Simulation summary

substrate-free ZrO2 film with a thickness of 4 cation layers, cut parallel to the (001) plane of the polar Pca21 crystal, polar along c, each face carrying 2 H2O per 27 Å² cell, with 1 H⁺ fewer on the positive face and 1 more on the negative face by r2SCAN+rVV10 (remark: not checked against measurements) => average nearest-neighbour bond length in cation plane 1 starting from the polarisation's positive face 2.147 Å, average nearest-neighbour bond length in cation plane 2 starting from the polarisation's positive face 2.149 Å, average nearest-neighbour bond length in cation plane 3 starting from the polarisation's positive face 2.149 Å, average nearest-neighbour bond length in cation plane 4 starting from the polarisation's positive face 2.147 Å
a free-standing (101) film of 8 cation layers cut from polar orthorhombic (Pca21) HfO2, polar axis c, at +3% biaxial strain, bare by r2SCAN+rVV10 (remark: not checked against measurements; it may have no barrier to the lower form; only metastable) => average nearest-neighbour bond length in cation plane 1 starting from the polarisation's positive face 2.032 Å, average nearest-neighbour bond length in cation plane 2 starting from the polarisation's positive face 2.119 Å, average nearest-neighbour bond length in cation plane 3 starting from the polarisation's positive face 2.127 Å, average nearest-neighbour bond length in cation plane 4 starting from the polarisation's positive face 2.119 Å, average nearest-neighbour bond length in cation plane 5 starting from the polarisation's positive face 2.127 Å, average nearest-neighbour bond length in cation plane 6 starting from the polarisation's positive face 2.157 Å
unsupported (100) nanosheet comprising 3 cationic layers of m-Hf0.5Zr0.5O2 (P21/c), plane-by-plane Hf/Zr ordering, uncovered surfaces by r2SCAN+rVV10 (remark: not checked against measurements; it may have no barrier to the lower form; only metastable) => ⟨d_bond⟩ in cation layer 1 from the higher-E_vac face 2.082 Å, ⟨d_bond⟩ in cation layer 2 from the higher-E_vac face 2.132 Å, ⟨d_bond⟩ in cation layer 3 from the higher-E_vac face 2.021 Å